DFT results

## zinc-blende InP in F-43m, O on P's site next to O on P's site, charge +1, spin 1/2, about Cs symmetry, nucleus: P with 4 In at 2.56 to 2.57 Å, 6.65 Å from the atom with the most spin, mean of 2 alike
DD-PBE0 on HSE06 geometries results
remark: this charge is never the stable one; the isotropic part lacks core polarization
isotropic ³¹P hyperfine coupling a: 12.7 MHz
axial ³¹P hyperfine coupling b (A∥ = a + 2b): 4.11 MHz

## gallium phosphide, v_{Ga}–H_{i} center, charge -1, spin 1/2, about Cs symmetry, nucleus: P with 4 Ga at 2.36 to 2.38 Å, 3.82 Å from the atom with the most spin, mean of 2 alike
PBEsol on HSE06 geometries results
remark: the isotropic part lacks core polarization; in a test radical the isotropic part was over 25% off the all-electron value
isotropic ³¹P hyperfine coupling a: 34.9 MHz
axial ³¹P hyperfine coupling b (A∥ = a + 2b): 17.0 MHz

## Si2N2O in Cmc21, C on N's site next to P on Si's site, charge -1, spin 1/2, about C1 symmetry, nucleus: P with 1 C at 1.71 Å, 1 O at 1.74 Å and 2 N at 1.74 to 1.86 Å, part of the defect and with the most spin
r²SCAN on HSE06 geometries results
remark: this charge is never the stable one; the isotropic part lacks core polarization
isotropic ³¹P hyperfine coupling a: 3151 MHz
axial ³¹P hyperfine coupling b (A∥ = a + 2b): 129 MHz

## hexagonal germania, Hf_{Ge}–P_{Ge} center, charge 0, spin 1/2, about C1 symmetry, nucleus: P with 4 O at 1.53 to 1.56 Å, part of the defect, 3.55 Å from the atom with the most spin
PBEsol on HSE06 geometries results
remark: this charge is never the stable one; the isotropic part lacks core polarization; in a test radical the isotropic part was over 25% off the all-electron value
isotropic ³¹P hyperfine coupling a: -0.63 MHz
axial ³¹P hyperfine coupling b (A∥ = a + 2b): 1.38 MHz